{"compound": "Pb11Bi", "space_group": "Pmm2", "system": "-1.6% uniaxial strain along [001]", "method": "PBEsol", "remark": "doubtful: the k-mesh, or the interpolation on it, may be too coarse", "mean transverse strain [%]": 0.455}
{"compound": "N3Nb2Zr2", "space_group": "I4/mmm, no. 139", "system": "+1.2% uniaxial strain along [110]", "method": "PBE", "mean transverse strain [%]": -0.341}
{"compound": "ordered Mg0.5Zn0.5O", "space_group": "P-3m1, no. 164", "system": "-1.2% uniaxial strain along [11-20]", "method": "r2SCAN", "mean transverse strain [%]": 0.306}
{"compound": "LuO3Y", "space_group": "P3m1, no. 156", "system": "+0.8% uniaxial strain along [0001]", "method": "PBEsol", "mean transverse strain [%]": -0.193}
{"compound": "Fe2O6PbZr", "space_group": "R3, no. 146", "system": "-1% uniaxial strain along [0001]", "method": "PBE", "mean transverse strain [%]": 0.207}
{"compound": "LaAlO3 (lanthanum aluminate)", "space_group": "I4/mcm, no. 140", "system": "+1% uniaxial strain along [001]", "method": "PBE", "mean transverse strain [%]": -0.284}
{"compound": "Al4CuRh", "space_group": "I422, no. 97", "system": "+2% uniaxial strain along [110]", "method": "PBE", "mean transverse strain [%]": -0.613}
{"compound": "InGaPAs", "space_group": "P3m1", "system": "+1.5% uniaxial strain along [0001]", "method": "PBEsol", "mean transverse strain [%]": -0.290}
{"compound": "BaO6PbZr2", "space_group": "P4/mmm, no. 123", "system": "-3% uniaxial strain along [110]", "method": "PBEsol", "mean transverse strain [%]": 0.895}
{"compound": "CNTiV", "space_group": "P4/mmm, no. 123", "system": "+3% uniaxial strain along [001]", "method": "PBEsol", "mean transverse strain [%]": -0.471}
{"compound": "beta-tin nitride", "system": "-1.5% uniaxial strain along [0001]", "method": "PBE", "mean transverse strain [%]": 0.398}
{"compound": "BePbSTe", "space_group": "R3m, no. 160", "system": "+1.2% uniaxial strain along [11-20]", "method": "rev-vdW-DF2", "mean transverse strain [%]": -0.564}
{"compound": "ordered In0.5Al0.5N", "space_group": "P3m1, no. 156", "system": "-0.5% uniaxial strain along [0001]", "method": "PBEsol", "mean transverse strain [%]": 0.132}
{"compound": "Nb2O5", "space_group": "Pmmn", "system": "+2% uniaxial strain along [001]", "method": "PBEsol", "mean transverse strain [%]": -0.324}
{"compound": "CrNiSe2", "space_group": "P-3m1, no. 164", "system": "-0.8% uniaxial strain along [1-100]", "method": "PBEsol", "mean transverse strain [%]": 0.267}
{"compound": "InAl3N4", "space_group": "P3m1", "system": "-2.4% uniaxial strain along [0001]", "method": "PBEsol", "mean transverse strain [%]": 0.625}
{"compound": "CaCo2Mg9", "space_group": "P6/mmm, no. 191", "system": "-0.8% uniaxial strain along [1-100]", "method": "PBEsol", "mean transverse strain [%]": 0.314}
{"compound": "ordered MgS0.5Se0.5", "space_group": "P-4m2, no. 115", "system": "+1% uniaxial strain along [110]", "method": "PBEsol", "mean transverse strain [%]": -0.418}
{"compound": "W2Se3Te", "space_group": "P3m1", "system": "-1.2% uniaxial strain along [1-100]", "method": "rev-vdW-DF2", "mean transverse strain [%]": 0.229}
{"compound": "h-boron nitride", "system": "-2% uniaxial strain along [1-100]", "method": "rev-vdW-DF2", "mean transverse strain [%]": 0.180}
{"compound": "Ir6NbW", "space_group": "P-6m2, no. 187", "system": "-1% uniaxial strain along [0001]", "method": "PBEsol", "mean transverse strain [%]": 0.251}
{"compound": "TaNbCN", "space_group": "P3m1", "system": "+1.2% uniaxial strain along [0001]", "method": "r2SCAN", "mean transverse strain [%]": -0.180}
{"compound": "TaWCrC", "space_group": "P-3m1", "system": "+2.4% uniaxial strain along [0001]", "method": "LDA", "mean transverse strain [%]": -0.556}
{"compound": "Co4AgCu3", "space_group": "I4/mmm", "system": "+2.4% uniaxial strain along [001]", "method": "PBE", "remark": "doubtful", "mean transverse strain [%]": -0.748}
{"compound": "CGe3Si", "space_group": "R3m, no. 160", "system": "-3% uniaxial strain along [0001]", "method": "PBEsol", "mean transverse strain [%]": 0.657}
{"compound": "α-cristobalite germanium dioxide", "system": "+1% uniaxial strain along [110]", "method": "PBEsol", "mean transverse strain [%]": -0.247}
{"compound": "In2AlGaN4", "space_group": "P3m1", "system": "-1.6% uniaxial strain along [11-20]", "method": "PBEsol", "mean transverse strain [%]": 0.429}
{"compound": "trigonal Cr2K3NaO8", "system": "+1% uniaxial strain along [0001]", "method": "PBEsol", "mean transverse strain [%]": -0.188}
{"compound": "SnC3", "space_group": "P-4m2", "system": "+1.6% uniaxial strain along [001]", "method": "PBE", "mean transverse strain [%]": -0.402}
{"compound": "As2CCa2Sc2", "space_group": "P-6m2, no. 187", "system": "+3.6% uniaxial strain along [0001]", "method": "PBEsol", "mean transverse strain [%]": -0.901}
{"compound": "TiMoSeTe3", "space_group": "P3m1", "system": "-4.5% uniaxial strain along [11-20]", "method": "rev-vdW-DF2", "mean transverse strain [%]": 1.482}
{"compound": "wurtzite cadmium telluride", "system": "+1% uniaxial strain along [1-100]", "method": "PBEsol", "mean transverse strain [%]": -0.339}